Calculated properties

Task: estimate the rev-vdW-DF2 result for the reaction Al(CH3CH(CH2)CH3)Cl* → Al(CH3CH(CH2)CH3)* + Cl* on Al/Cu-terminated η2-CuAl(001) (axes b < c < a).
Answer: aluminum-chlorine distance in the activated complex (bond being broken) 3.21 Å, magnitude of the TS imaginary frequency with the slab atoms held fixed 77 cm^-1 and zero-point energy contribution to the forward activation barrier -0.01 eV